Calculated properties

With PET-OMat-S (machine-learned potential), we obtain for Mn2PdZn (P4/mmm) (-1.2% biaxial strain parallel to (001)) (remark: not the ground state) an E_strained − E_unstrained of 1.238 meV/atom and a mean in-plane normal stress in the tension-positive convention of -1.090 GPa.
With MACE-MPA-0 (machine-learned potential), we obtain for barium monoferrite (BaFe2S4) (I4/m) (+0.8% biaxial strain in the (001) plane) an E_strained − E_unstrained of 0.626 meV/atom and a mean in-plane normal stress in the tension-positive convention of 0.585 GPa.
Calculations on Hf2SnGeO8 (Immm) (-2.4% strain applied along the [100] axis) with SevenNet-l3i5+D3(BJ) (machine-learned potential) yield an E_strained − E_unstrained of 7.222 meV/atom and a σ (uniaxial, tension positive) of -8.249 GPa.
Calculations on Ge3Si3N8 (P31c) (under biaxial strain of +3% in the (0001) plane, other dimensions fixed) with PBEsol yield an E_strained − E_unstrained of 28.68 meV/atom and a mean in-plane normal stress in the tension-positive convention of 12.98 GPa.
Calculations on MgSiN2 (R3m) (+3% biaxial strain in the (0001) plane) with LDA yield an E_strained − E_unstrained of 22.73 meV/atom and a mean in-plane normal stress in the tension-positive convention of 11.01 GPa.
Calculations on MnTe (Fm-3m) (+1.5% biaxial strain parallel to (111)) with SevenNet-0 (machine-learned potential) (remark: not the ground state) yield an E_strained − E_unstrained of 2.153 meV/atom and a mean in-plane normal stress in the tension-positive convention of 0.977 GPa.
Calculations on Ga4AsPSb2 (P-4m2) (shear strain of +2.25% between the [110] and [001] directions) with MACE-MPA-0+D3(BJ) (machine-learned potential) yield an E_strained − E_unstrained of 1.784 meV/atom and a shear stress of 1.020 GPa.
With r2SCAN, we obtain for Sr3ZrTi2O9 (P4/mmm) (+2% biaxial strain parallel to (110)) an E_strained − E_unstrained of 10.46 meV/atom and a mean in-plane normal stress in the tension-positive convention of 6.601 GPa.